Simulation summary

Compound & Symmetry & Method & Result \\
\hline
IrCo3La2P4 & P-4m2 & r2SCAN & largest sphere-integrated spin magnetic moment 1.19 μB \\
Ru2CrMg & P4/mmm & r2SCAN & C_abs/V of a small sphere in water (400–700 nm) 8.1 μm²/μm³; C_abs/V of a small sphere in water (700–1350 nm) 3.0 μm²/μm³ \\